Calculated properties

With r2SCAN meta-GGA, we obtain for Ag5TeO4 (space group C2/m) a (ρλ)_max (worst transport axis) of 131 ×10⁻¹⁶ Ω m².

With r2SCAN meta-GGA, we obtain for the magnesium scandium selenide MgScSe2 (space group R-3m) an ε″ (interband, 3 eV) of 1.3 and an ε″ (interband, 5 eV) of 8.9.

With HSE06 hybrid DFT, we obtain for Ca2H3I (space group P-3m1) a theoretical VBM–CBM gap of 2.38 eV.

Calculations on the yttrium tantalum aluminum nitride Y2Ta4Al3N3 (space group C2/c) with r2SCAN meta-GGA yield a NN Ta–N separation of 2.13 Å, a NN Y–N separation of 2.44 Å and a smallest aluminum–aluminum separation d_min of 2.77 Å.

With r2SCAN meta-GGA, we obtain for Li2PbGeSe2S2 (space group C2) a mean Bader basin volume V_Bader of Li of 3.9 Å³, a mean Bader basin volume V_Bader of Pb of 26.3 Å³, a mean Bader basin volume V_Bader of Ge of 13.6 Å³, a mean Bader basin volume V_Bader of Se of 35.4 Å³ and a mean Bader basin volume V_Bader of S of 31.9 Å³.

With r2SCAN meta-GGA, we obtain for Ti2Pd8As (space group Immm) a mean Bader basin volume V_Bader of Ti of 9.7 Å³, a mean Bader basin volume V_Bader of Pd of 17.0 Å³ and a mean Bader basin volume V_Bader of As of 13.7 Å³.

With r2SCAN+rVV10, we obtain for the cesium platinum oxide CsPtO2 (space group Cmcm) a NN Pt–O separation of 1.96 Å and a NN Cs–O separation of 2.98 Å.

With r2SCAN+rVV10, we obtain for the tantalum niobium tungsten telluride TaNb2WTe8 (space group Imm2) a NN W–Te separation of 2.72 Å, a NN Ta–Te separation of 2.78 Å and a NN Nb–Te separation of 2.79 Å.

Calculations on Hg2SiF8 (space group C2/m) with HSE06 hybrid DFT yield a theoretical smallest direct band-gap energy E_g,dir of 4.48 eV, a bandgap calculated with spin–orbit coupling (SOC) of 3.71 eV and a theoretical SOC-corrected minimum direct gap of 4.31 eV.

Calculations on NaSb(PO4)2 (space group C2/m) with r2SCAN meta-GGA yield a mean Bader effective charge Q_B of Na of 0.92 e, a mean Bader effective charge Q_B of Sb of 3.24 e, a mean Bader effective charge Q_B of P of 3.87 e and a mean Bader effective charge Q_B of O of -1.49 e.

Calculations on La2Pd7In12 (space group P-6) with r2SCAN meta-GGA yield a formation energy from the elements of -0.61 eV/atom.

With r2SCAN+rVV10, we obtain for the cesium lithium titanium sulfide Cs2Li2TiS4 (space group P42/mcm) a 5p orbital population per Cs atom (occupied states) of 6.0, an occupied Cs 5p band centre relative to the VBM of -7.69 eV, a 3d orbital population per Ti atom (occupied states) of 2.7, a 3p orbital population per S atom (occupied states) of 5.0 and an occupied S 3p band centre relative to the VBM of -1.48 eV.